Crystal; Space group; Theory; Volume [Å³ per atom]
Ca4Cd4As3PCl4; P-6m2; PET-OMat-S+D3(BJ) (machine-learned potential); 27.8
ordered GaSb0.5P0.5; P-4m2; DFT (PBE); 25.2